With DFT (PBE), we obtain for Ti4Fe2B [Fd-3m] a lattice constant a of 11.55 Å.
With DFT (PBEsol), we obtain for ordered Hf0.25Zr0.75O2 [P-42m] (-3% (110) biaxial strain) a lattice constant a of 5.079 Å, a lattice constant c of 5.010 Å, a density of 7.470 g/cm³, a mean distance to the nearest neighbour of 2.057 Å, a shortest distance from Hf to its first shell of neighbours of 2.020 Å and a longest distance from Hf to its first shell of neighbours of 2.020 Å.
Calculations on W5Ge3Si7 [Fmm2] (+1% uniaxial strain along [100]) with DFT (PBE) yield a lattice constant a of 4.664 Å, a lattice constant b of 23.07 Å, a lattice constant c of 7.977 Å, a density of 10.32 g/cm³, a mean distance to the nearest neighbour of 2.616 Å and a shortest distance from Ge to its first shell of neighbours of 2.610 Å.
Calculations on ScGaAl2N4 [P3m1] (P3m1 atomic arrangement with 40% mixed pairs) with DFT (PBEsol) yield a lattice constant a of 3.214 Å, a lattice constant c of 10.37 Å, a density of 4.024 g/cm³ and a mean distance to the nearest neighbour of 1.926 Å.